MACE-MPA-0 (machine-learned potential) predicts that N2TaTi (P-6m2) has an E_rel (reference: Imm2 ordering, 62% unlike pairs) of 16.09 meV atom⁻¹.